{"compound": "MgHg2STe2", "space_group": "Cm", "system": "Cl_Te center (next to 3 Hg and 1 Mg), sublattice concentration 1/12", "method": "r2SCAN", "ΔE_sub [eV]": -0.55}
{"compound": "Mg2Mo3O8", "space_group": "P63mc", "system": "Cd_Mg center (6-fold site), sublattice concentration 1/4", "method": "HSE06", "remark": "doubtful: it includes the strain energy of another functional's geometry", "ΔE_sub [eV]": 3.52}
{"compound": "Ca2Ni6GeC", "space_group": "R-3m", "system": "Co substituting for Ni, 1 in 24", "method": "SevenNet-0 (machine-learned potential)", "ΔE_sub [eV]": 0.39}
{"compound": "K3B6O10Br", "space_group": "R3m", "system": "Sr_K center, sublattice concentration 1/6", "method": "PBEsol", "ΔE_sub [eV]": 0.71}
{"compound": "Y4ZnSe3", "space_group": "Pm-3m", "system": "Hg_Zn center, sublattice concentration 1/4", "method": "HSE06", "remark": "doubtful: it includes the strain energy of another functional's geometry", "ΔE_sub [eV]": -0.39}
{"compound": "LaIn2Sn", "space_group": "P4/mmm", "system": "Sr_La center, sublattice concentration 1/8", "method": "MACE-MPA-0 (machine-learned potential)", "ΔE_sub [eV]": 0.85}
{"compound": "K2SrBe2F8", "space_group": "R-3m", "system": "B_Be center, sublattice concentration 1/8", "method": "HSE06", "remark": "doubtful: it includes the strain energy of another functional's geometry", "ΔE_sub [eV]": 5.63}
{"compound": "Sr2RuGa6", "space_group": "P-3", "system": "Hg_Ga center, sublattice concentration 1/18", "method": "HSE06", "ΔE_sub [eV]": 0.33}